Compound, Space group, Case, Functional, Remark, Result
Al1 B3 Ga2 N2 P4, "Cm, no. 8", -, GGA-PBEsol, -, D_calc 3.717 g/cm3; mean NN distance 1.867 angstrom; unit-cell parameter a 17.40 angstrom; b lattice parameter 3.291 angstrom; cell length c 5.795 angstrom; angle between the a and c axes of the conventional cell 109.1 degrees
Cr1 Cu2 N1 Sc1, "P4/mmm, no. 123", -, r2SCAN meta-GGA, doubtful, ΔH_f 0.1 eV/atom
B4 In1 N1 P4, "R3m, no. 160", -, SG4, doubtful: the gap is so narrow that the bands may be inverted, hole conductivity effective mass (directional harmonic mean) 0.417 m_e
SnGe3S2Se2, R3m, -1% biaxial strain in the (0001) plane, HSE06 hybrid DFT, doubtful: it relaxed to a cell whose proportions differ from the given one's by over 8%, strain-induced change in total energy 0.961 meV/atom; average in-plane stress (tensile positive) -0.621 GPa
Hg1 Pb1 Sn2 Te4, "P2/m, no. 10", -, GGA-PBEsol, -, electronic density of states near the Fermi level (within about 0.4 eV) 0.354 states/eV per atom; Hill-averaged shear modulus G_H 14.43 GPa; modulus of elasticity (Hill average) 39.29 GPa; Poisson's ratio (Voigt–Reuss–Hill average) 0.362; longitudinal sound velocity v_l (polycrystalline) 2.914 km/s; polycrystalline transverse sound velocity 1.356 km/s
Mn1 Ni5, "Cmmm, no. 65", -, r2SCAN meta-GGA, -, D_calc 8.798 g/cm3; mean NN distance 2.465 angstrom; unit-cell parameter a 3.527 angstrom; b lattice parameter 10.57 angstrom; cell length c 3.528 angstrom; mean Mn-site bond distance (CN = 12) 2.505 angstrom
Li7TaO6, R3, -2.4% biaxial strain in the (0001) plane, r2SCAN+rVV10+SOC, -, mean atomic volume 9 A^3/atom
SnSiGe2, P-4m2, -, PBE0, doubtful, computed energy gap 1.3 eV
pentacopper silicide (Cu₅Si), "R32, no. 155", -, HSE06 hybrid DFT, -, computed energy gap 0.0 eV
ordered BaHf₀.₅Zr₀.₅O₃, "Fm3̄m, no. 225", under biaxial strain of -3% in the (001) plane, r2SCAN meta-GGA, -, mean atomic volume 14 A^3/atom
N2 Nb4 S1 Sn1, "P6̄m2, no. 187", -, HSE06 hybrid DFT, -, mean atomic volume 14 A^3/atom
Sb1 Te1 Y2, "R3̄m, no. 166", -, optB88-vdW, -, ΔH_f -1.4 eV/atom
hcp Ru, P63/mmc, +1.5% uniaxial strain along [0001], N12, -, electronic density of states near the Fermi level (within about 0.2 eV) 0.854 states/eV per atom; mean Fermi speed 6.245 10⁵ m/s; applied uniaxial stress (σ > 0 for tension) 8.297 GPa
Ge4 Ru3 W1, "R3, no. 146", -, mBEEF, -, electronic density of states near the Fermi level (within about 0.2 eV) 0.646 states/eV per atom
L12 Pd₃Sn, "Pm3̄m, no. 221", -, DFT-LDA, -, min. optical phonon freq. at Γ (imag. as negative) 114.3 cm-1
In2AlAsSb2, P3m1, -1% biaxial strain in the (0001) plane, GGA-PBEsol, -, strain-induced change in total energy 1.955 meV/atom; average in-plane stress (tensile positive) -1.039 GPa
MnP-type nickel monogermanide, -, under biaxial strain of -2% in the (001) plane, HSE06 hybrid DFT, doubtful, strain-induced change in total energy 9.573 meV/atom
carbon ditelluride (CTe₂), "Pa3̄, no. 205", pressure: 1.5 GPa, rVV10, -, computed energy gap 0.8 eV
Al7 As3 P4, "R3, no. 146", -, BEEF-vdW, -, mean atomic volume 22 A^3/atom
TiMoGe2Si2, Amm2, +2% uniaxial strain along [001], SOGGA, -, electronic density of states near the Fermi level (within about 0.2 eV) 0.421 states/eV per atom; strain-induced change in total energy 5.461 meV/atom; applied uniaxial stress (σ > 0 for tension) 6.132 GPa
Al5 As1 Ga1 P5, "Cm, no. 8", -, GGA-PBEsol, -, longitudinal sound velocity v_l (polycrystalline) 7.076 km/s; polycrystalline transverse sound velocity 3.970 km/s; θ_D^el 478.4 K
Ca1 Cd1 Sr1, "P4/nmm, no. 129", -, HSE06 hybrid DFT, -, min. optical phonon freq. at Γ (imag. as negative) 55.13 cm-1
Ga2 Ge1 Se1, "I4̄2d, no. 122", -, r2SCAN meta-GGA, doubtful, hole conductivity effective mass (directional harmonic mean) 0.131 m_e
Cl1 Cs1 F6, "R3̄, no. 148", under biaxial strain of -0.8% in the (0001) plane, SevenNet-l3i5 (machine-learned potential), -, strain-induced change in total energy 0.129 meV/atom; average in-plane stress (tensile positive) -0.138 GPa